compound; symmetry; method; computed energy band gap [eV]
FeCo2Ir2ZnGa2; P-4m2, tetragonal; PBEsol+DMFT; 0.00